Br6PdSe2 (P-1); r2SCAN+rVV10; avg. Bader charge (Pd): 0.35 e; avg. Bader charge (Se): 0.49 e; avg. Bader charge (Br): -0.22 e
Ga2MnV (P4/mmm); r2SCAN; ⟨V_Bader⟩(V): 11.6 Å3; ⟨V_Bader⟩(Mn): 12.9 Å3; ⟨V_Bader⟩(Ga): 16.0 Å3
CrF6In (C2/m); r2SCAN+U+rVV10; E above hull: 66 meV per atom; theoretical density: 4.65 g/cm3
La5Cu2Al (I4/mcm); r2SCAN; La-5d N(EF) per eV per La atom: 1.18; La-4f N(EF) per eV per La atom: 0.13; Cu-3d N(EF) per eV per Cu atom: 0.13; Al-3p N(EF) per eV per Al atom: 0.66
BaCl3In (P21/m); r2SCAN+SOC; spin-orbit-induced spin splitting in the valence band: 0.00 meV; coefficient α of the SOC-induced valence-band spin splitting: 0.00 eV Å; CB spin splitting: 0.00 meV; k-linear conduction-band spin-splitting coefficient: 0.00 eV Å
Cs2F12KMo3 (R-3m); r2SCAN+U; shortest Mo–F bond length: 2.02 Å; shortest K–F bond length: 2.70 Å; shortest Cs–F bond length: 2.94 Å
CLaMn2ScSi2 (Cm); r2SCAN; net magnetic moment μ: 0.0 μ_B/atom
C4H8GeO8 (P21/c); r2SCAN+rVV10; B/G: 1.66; longitudinal wave speed cL: 4.35 km/s; transverse elastic wave velocity vt: 2.51 km/s; average sound velocity: 2.79 km/s; Debye temperature: 407 K; glass limit of κ_lat: 1.2 W/m-K
Bi2CoGaO6 (Cm); r2SCAN+U; electron effective mass m*: 1.50 m0
Au2V3 (I4/mmm); r2SCAN; ε2 at 3 eV excluding the intraband (Drude) term: 16; ε2 at 5 eV excluding the intraband (Drude) term: 9.5
AgLa4Sn8 (Pmm2); r2SCAN; formation enthalpy: -0.7 eV per atom
C3H7NO2S (P21/c); r2SCAN+rVV10; hole effective mass along [001]: 4.7 m0; hole effective mass along [010]: 16 m0